Calculated properties

Sn2Pb2S3Se (Cm)
functional: AM05
remark: doubtful: the cell and its end members may not have kept one structure
mixing enthalpy with respect to C2/m Pb4S3Se and C2/m Sn4S3Se: 4.205 meV atom⁻¹